| compound | space group | case | method | remark | result |
|---|---|---|---|---|---|
| CsNaHg2Br6 | No. 148 | - | r2SCAN+rVV10 | - | EFG tensor eigenvalue V_zz for Hg 0.77 ×10²¹ V/m²; (V_xx − V_yy)/V_zz at the Hg site 0.00; magnitude of the Hg quadrupole coupling constant 7.19 MHz; highest pure quadrupole resonance frequency of mercury 3.59 MHz |
| glassy Fe0.65Zr0.15B0.11C0.09 | - | - | r²SCAN | a learned potential made the glass; the density missed its lab check | elastic modulus (E) 133.378 GPa; mean coordination by solid-angle shells 11.682; mean bond length by solid-angle shells 2.578 Å |
| NiGe(001) [Pnma] contact to Bi2SiO5(100) [Cmc21] | - | - | r2SCAN+rVV10 with HSE06 band edges | this method failed a lab check: a barrier's change between two metals on one substrate | n-type SBH 1.21 eV |
| AuSn(0001) [P63/mmc] on CdSe(111)A [F-43m] | - | - | r2SCAN+rVV10 | this method failed a lab check: work of separation | work of separation per unit area 0.60 J m⁻² |
| NpOs2Si2 | No. 139 | 189Os Mössbauer effect | r²SCAN | - | δ(Os) relative to the ¹⁸⁹Ir source 0.06 mm/s; quadrupolar coupling constant at the Os nucleus 9.76 mm/s; EFG tensor eigenvalue V_zz for Os 13.7 ×10²¹ V/m²; (V_xx − V_yy)/V_zz at the Os site 0.09 |
| Sr6Mg23 | No. 225 | - | r²SCAN | - | net spin moment 0.02 μB per atom |
| La2AuInSe5 | No. 36 | - | r2SCAN+rVV10 | - | EFG tensor eigenvalue V_zz for Au 37.3 ×10²¹ V/m²; (V_xx − V_yy)/V_zz at the Au site 0.32; magnitude of the Au quadrupole coupling constant 494 MHz; highest pure quadrupole resonance frequency of gold 251 MHz |
| AuP2 | No. 65 | - | r²SCAN | - | EFG tensor eigenvalue V_zz for Au 37.2 ×10²¹ V/m²; (V_xx − V_yy)/V_zz at the Au site 0.18; magnitude of the Au quadrupole coupling constant 492 MHz; highest pure quadrupole resonance frequency of gold 247 MHz |